PBEsol predicts that Zn2MgO3 (I4/mmm, No. 139) (+1.6% biaxial strain in the (001) plane) has an energy relative to the unstrained cell of 3.546 meV/atom and a mean in-plane stress, positive in tension of 3.738 GPa.
rMS-RPBEl predicts that YRu2GeSi (I4mm) (+3% biaxial strain in the (001) plane, other dimensions held) has an energy relative to the unstrained cell of 33.76 meV/atom and a mean in-plane stress, positive in tension of 9.822 GPa.